## Co1 Mo1 S2 Se2, isolated sheet, in-plane uniaxial ε = +3%, ⊥ shortest lattice translation
MACE-MPA-0 (machine-learned potential) results
strain energy per atom: 8.131 meV per atom
uniaxial stress (tension positive): 2.748 N/m

## Al1 N2 Sc1 in P3m1, trigonal, ε$_{biax}$ = -3% in the (0001) plane
PET-OMAD-S (machine-learned potential) results
strain energy per atom: 16.45 meV per atom
avg. in-plane stress (+ = tension): -7.671 GPa

## Ba1 Hf2 O6 Sr1 in P4/mmm, tetragonal, ε$_{biax}$ = -2% in the (100) plane
PET-OMat-S (machine-learned potential) results
strain energy per atom: 13.89 meV per atom
avg. in-plane stress (+ = tension): -8.042 GPa

## MgZnSSe in P3m1, +3% biaxial strain in the (0001) plane
r²SCAN results
strain energy per atom: 13.00 meV per atom
avg. in-plane stress (+ = tension): 2.981 GPa

## Al3As2Sb in P3m1, -3% biaxial strain in the (11-20) plane
PET-OMat-S+D3(BJ) (machine-learned potential) results
strain energy per atom: 18.67 meV per atom
avg. in-plane stress (+ = tension): -4.011 GPa

## MnP-type palladium monosilicide in Pnma, orthorhombic, ε$_{biax}$ = -0.75% in the (001) plane
PET-OMat-S (machine-learned potential) results
strain energy per atom: 1.023 meV per atom
avg. in-plane stress (+ = tension): -1.335 GPa

## Ge1 S4 Sn1 in P2/m, monoclinic, under +6.75% shear between [010] and [001]
PET-OMat-S+D3(BJ) (machine-learned potential) results
strain energy per atom: 14.37 meV per atom
shear component of the stress tensor: 3.220 GPa

## Al1 As1 Ga1 N1 in P3m1, trigonal, uniaxial strain ∥ [1-100]: +4.5%
GGA-PBEsol results
remark: doubtful
strain energy per atom: 7.494 meV per atom

## Al2 In1 N3 in Cmc2$_1$, orthorhombic, ε$_{biax}$ = +2% in the (001) plane
PET-OMat-S (machine-learned potential) results
strain energy per atom: 10.83 meV per atom
avg. in-plane stress (+ = tension): 6.835 GPa

## Al8 Cu3 Pt1 in C222, orthorhombic, ε$_{biax}$ = +0.75% in the (001) plane
EAM (force field) results
strain energy per atom: 0.305 meV per atom
avg. in-plane stress (+ = tension): 0.410 GPa

## wurtzite CdS in P63mc, -1.6% uniaxial strain along [11-20]
GGA-PBEsol results
strain energy per atom: 1.107 meV per atom
uniaxial tensile stress (negative in compression): -0.801 GPa

## Ba3 O9 Ti2 Zr1 in P4/mmm, tetragonal, (001) in-plane biaxial strain of +1%, no out-of-plane cell relaxation
rigid-ion Morse (force field) results
strain energy per atom: 3.149 meV per atom
avg. in-plane stress (+ = tension): 3.628 GPa

## Lu2RhCoC2 in Pmmm, +1.5% biaxial strain in the (100) plane, other dimensions held
PET-OMat-S (machine-learned potential) results
strain energy per atom: 8.043 meV per atom
avg. in-plane stress (+ = tension): 5.518 GPa

## PbGe2Te3 in P-3m1, +1% biaxial strain in the (0001) plane
GGA-PBEsol results
strain energy per atom: 1.411 meV per atom
avg. in-plane stress (+ = tension): 0.803 GPa

## B1 In1 P2 in R3m, rhombohedral, ε$_{biax}$ = +2.4% in the (0001) plane
GGA-PBEsol results
strain energy per atom: 8.660 meV per atom
avg. in-plane stress (+ = tension): 3.328 GPa

## Al1 As1 Ga1 Sb1 in R3m, rhombohedral, ε$_{biax}$ = -1% in the (0001) plane
GGA-PBE results
strain energy per atom: 2.084 meV per atom
avg. in-plane stress (+ = tension): -1.190 GPa